1. bare monoclinic ZrO2(-111), Se atom (in HSe; bonded to H, and to 2 Zr of the surface) of reacted H2Se (split into HSe (on Zr) and H (on O)), coverage 0.75 per nm²: r²SCAN ΔSCF on r²SCAN+rVV10 geometries (remark: not checked against measurements; other products may be lower) XPS chemical shift of Se 3d5/2 vs. Se bonded to 2 H in H₂Se(g) -3.22 eV, Se 3d5/2 BE shift, initial-state part (reference: Se bonded to 2 H in gas-phase H₂Se) -0.85 eV, screening contribution to the Se 3d5/2 binding energy shift with respect to Se bound to 2 H atoms in gaseous H₂Se -2.37 eV